Simulation summary

gas-phase reaction SnMe3(OiPr) → SnMe2(OiPr) + Me by a collision-limit estimate on r2SCAN-D4//PBE0-D3(BJ) (remark: not checked against measurements) => common logarithm of an upper bound on the high-pressure-limit rate constant in s⁻¹ at 200 °C -9.9, common logarithm of an upper bound on the high-pressure-limit rate constant in s⁻¹ at 300 °C -4.9, common logarithm of an upper bound on the high-pressure-limit rate constant in s⁻¹ at 400 °C -1.5
HNEtMe adsorbed on bare CoSi2(111), ending in a Si-Co-Si trilayer, not dissociated, surface concentration 0.91E14 cm-2 by vdW-DF2 => min. d(N–Si), adsorbate N to surface Si 2.10 angstrom
bare TiN(100) surface, reaction Hf(NMe2)4 → C8H23HfN4* + H* (by C-H scission, on the surface's metal atoms; Hf(NMe2)4 = tetrakis(dimethylamido)hafnium) at a full inhibitor layer of 3-hexyne (bound by hexyne → C6H9* + ½ H2; 2.8 per nm²), 1.78 nm² supercell, gas pressure 10 Pa by transition-state theory on rev-vdW-DF2//r2SCAN+rVV10 (remark: not checked against measurements; from a constrained structure, not a true saddle; its electronic state is in doubt; with estimated vibrations) => Arrhenius activation energy of the surface reaction starting from the adsorbed state at 250 °C 1.47 eV, lg(k/s⁻¹) for the reaction starting from the adsorbed state, 250 °C -6.4
amorphous phase of In-Ga-Zn-O with 4:1:1 cation stoichiometry, In atom (bonded to 5 O; to 6 O without the defect; 2.36 Å from the defect) at an O vacancy (charge +2; the missing O was bonded to 3 In and 1 Zn; nearest metals In at 2.3 Å, In at 2.4 Å, In at 2.4 Å, Zn at 2.7 Å and Ga at 3.6 Å) by HSE06 on r2SCAN geometries (remark: such values missed their lab check, which had only other elements; a learned potential made the glass; includes a lasting rearrangement of the glass) => indium-115 quadrupolar coupling C_Q -298 MHz
gas-phase reaction GeMe3(OEt) → GeMe3(OH) + C2H4 by PBE0-D3(BJ) => magnitude of the imaginary frequency at the transition state 1751 1/cm, breaking C-H bond length in the transition state 1.504 angstrom, breaking O-C bond length in the transition state 1.748 angstrom, length of the incipient O-H bond at the first-order saddle point 1.176 angstrom
H-terminated Si(100)-(2×1) (one H per dimer atom), C atom (in C7H10Ru; bonded to 3 H and C) of the adsorbed product of the step Si-H* + Ru(EtCp)(dmpd) → Si-Ru(EtCp)* + Hdmpd (dmpd = 2,4-dimethylpentadienyl), at a coverage of 0.85/nm² by PBEsol ΔSCF on r2SCAN+rVV10 geometries (remark: its lab check passed, but had no case like this; the product may have lower forms) => C 1s XPS binding energy referred to the vacuum level of the surface before adsorption and calibrated to a single measured peak 289.63 eV
transition state of the gas-phase reaction MoOF4 + Si(OCH3)(OSiH3)3 → MoO(OSi(OSiH3)3)F3 + CH3F, singlet path; second reactant: a molecular model of a methoxy group; surface modeled: silica by ωB97X-D3(BJ) => imaginary frequency magnitude 618 1/cm, Hirshfeld charge of the first reactant fragment -0.20 e
aqueous oxidation of the Si-Si bond of Si(OSiH3)2(SiH3)-SiH3 (a cluster model of silicon under its native oxide) by HO2⁻, reactants plus 3 explicit H2O, etchant conc. 1 M, multistep oxidative route by r2SCAN-D4/SMD//B3LYP-D4 (remark: this method missed its lab check; the change with temperature is unreliable; rough, as its top isn't a saddle) => decadic logarithm of the Eyring–Polanyi rate per bond in s⁻¹ at 80 °C with etchant at 1 mol dm⁻³ 8.0